According to PBE, CrMo3N4 (P-3m1, no. 164) (remark: doubtful) has a c33 of 752.5 GPa, a c44 of 213.6 GPa, an isotropic Poisson ratio (VRH) of 0.243, a longitudinal sound speed in the polycrystalline material of 8.624 km s⁻¹, a polycrystalline shear wave velocity of 5.024 km s⁻¹ and a ΘD (elastic) of 779.4 K.

At the PBEsol level, MoSi6W2 (I4/mmm, no. 139) shows a c33 of 549.5 GPa, a c44 of 209.5 GPa, an isotropic Poisson ratio (VRH) of 0.165, a longitudinal sound speed in the polycrystalline material of 7.497 km s⁻¹, a polycrystalline shear wave velocity of 4.747 km s⁻¹ and a ΘD (elastic) of 655.4 K.

At the PBEsol level, AsK4PZn (R3m, no. 160) shows a c33 of 44.09 GPa, a c44 of 4.85 GPa, an isotropic Poisson ratio (VRH) of 0.294, a longitudinal sound speed in the polycrystalline material of 3.582 km s⁻¹, a polycrystalline shear wave velocity of 1.936 km s⁻¹ and a ΘD (elastic) of 198.3 K.

At the PBE level, MoN2Ta (P63/mmc, no. 194) shows a c33 of 773.9 GPa, a c44 of 255.7 GPa, an isotropic Poisson ratio (VRH) of 0.214, a longitudinal sound speed in the polycrystalline material of 7.404 km s⁻¹, a polycrystalline shear wave velocity of 4.467 km s⁻¹ and a ΘD (elastic) of 670.6 K.

At the PBEsol level, AlN5Sc4 (I4/m, no. 87) shows a c33 of 417.0 GPa, a c44 of 175.8 GPa, an isotropic Poisson ratio (VRH) of 0.204, a longitudinal sound speed in the polycrystalline material of 10.08 km s⁻¹, a polycrystalline shear wave velocity of 6.141 km s⁻¹ and a ΘD (elastic) of 918.1 K.

At the r²SCAN level, ThAsTe (P4/nmm) shows a c33 of 117.5 GPa, a c44 of 43.88 GPa, an isotropic Poisson ratio (VRH) of 0.286, a longitudinal sound speed in the polycrystalline material of 3.875 km s⁻¹, a polycrystalline shear wave velocity of 2.121 km s⁻¹ and a ΘD (elastic) of 232.8 K.

According to PBE, LuNbO8Si2 (I-4m2, no. 119) has a c33 of 448.0 GPa, a c44 of 90.29 GPa, an isotropic Poisson ratio (VRH) of 0.293, a longitudinal sound speed in the polycrystalline material of 7.574 km s⁻¹, a polycrystalline shear wave velocity of 4.099 km s⁻¹ and a ΘD (elastic) of 610.0 K.

According to PBE, PtNiAl3 (P3m1) has a c33 of 281.4 GPa and a c44 of 81.49 GPa.

At the PBEsol level, LaYSi (I4/mmm) shows a c33 of 133.4 GPa and a c44 of 9.44 GPa.

According to GFN1-xTB (tight binding), Ge5Si7 (P3m1, no. 156) has a c33 of 155.5 GPa, a c44 of 30.23 GPa, an isotropic Poisson ratio (VRH) of 0.284 and an empirical Vickers hardness estimate of 5.927 GPa.

According to PBEsol, CrMo3C2N2 (P-6m2) has a c33 of 866.0 GPa, a c44 of 255.7 GPa, an isotropic Poisson ratio (VRH) of 0.224, a longitudinal sound speed in the polycrystalline material of 9.102 km s⁻¹, a polycrystalline shear wave velocity of 5.428 km s⁻¹ and a ΘD (elastic) of 843.7 K.

According to GFN1-xTB (tight binding), C5MoSi4 (P3m1, no. 156) has a c33 of 333.3 GPa, a c44 of 47.21 GPa and an isotropic Poisson ratio (VRH) of 0.321.

According to PBE, Be3SSe3Zn (R3m, no. 160) has a c33 of 151.1 GPa and a c44 of 41.39 GPa.

According to PBEsol, C2Hf3N (I4/mmm, no. 139) has a c33 of 585.2 GPa, a c44 of 187.4 GPa, an isotropic Poisson ratio (VRH) of 0.195, a longitudinal sound speed in the polycrystalline material of 6.385 km s⁻¹, a polycrystalline shear wave velocity of 3.931 km s⁻¹ and a ΘD (elastic) of 565.2 K.

According to PBE, Co6MoSi6 (P6/mmm, no. 191) has a c33 of 507.8 GPa and a c44 of 123.7 GPa.

At the rVV10 level, GeI8Sn3 (R-3m, no. 166) shows a c33 of 25.00 GPa, a c44 of 5.64 GPa, a highest Γ-point phonon frequency of the simulation cell of 138.5 cm-1, a formation energy referenced to the R-3m phases of GeI2 and SnI2 of 4.808 meV/atom and an isotropic Poisson ratio (VRH) of 0.319.

According to PBE, NbRu2Ta (P4/mmm, no. 123) has a c33 of 341.6 GPa, a c44 of 71.49 GPa, an isotropic Poisson ratio (VRH) of 0.340, a longitudinal sound speed in the polycrystalline material of 5.304 km s⁻¹, a polycrystalline shear wave velocity of 2.611 km s⁻¹ and a ΘD (elastic) of 345.8 K.

According to PBEsol, BiNaO6Sn2 (R3, no. 146) has a c33 of 176.1 GPa, a c44 of 66.00 GPa, a highest Γ-point phonon frequency of the simulation cell of 698.4 cm-1, an isotropic Poisson ratio (VRH) of 0.283, a longitudinal sound speed in the polycrystalline material of 5.402 km s⁻¹ and a polycrystalline shear wave velocity of 2.972 km s⁻¹.

According to PBEsol, TaP (P-6m2) has a c33 of 445.3 GPa and a c44 of 215.3 GPa.

At the PBEsol level, BaHf2O6Sr (I-42m, no. 121) shows a c33 of 358.4 GPa, a c44 of 93.20 GPa, an isotropic Poisson ratio (VRH) of 0.242, a longitudinal sound speed in the polycrystalline material of 6.075 km s⁻¹, a polycrystalline shear wave velocity of 3.542 km s⁻¹ and a ΘD (elastic) of 485.8 K.

At the rev-vdW-DF2 level, MoS6TiW (P3m1, no. 156) shows a c33 of 55.77 GPa, a c44 of 16.03 GPa and an isotropic Poisson ratio (VRH) of 0.243.

At the PBE level, As2BaCuRu (I-4m2, no. 119) shows a c33 of 81.70 GPa, a c44 of 29.43 GPa, an isotropic Poisson ratio (VRH) of 0.342, a longitudinal sound speed in the polycrystalline material of 3.750 km s⁻¹, a polycrystalline shear wave velocity of 1.837 km s⁻¹ and a ΘD (elastic) of 220.2 K.

According to PBE, HfZr2N3 (P-3m1) has a c33 of 415.2 GPa, a c44 of 185.2 GPa and an isotropic Poisson ratio (VRH) of 0.245.

At the PBE level, CdGaInSe4 (I-4, no. 82) shows a c33 of 42.21 GPa, a c44 of 21.94 GPa, a highest Γ-point phonon frequency of the simulation cell of 235.5 cm-1 and a formation energy referenced to the I-4 phases of CdIn2Se4 and CdGa2Se4 of -0.148 meV/atom.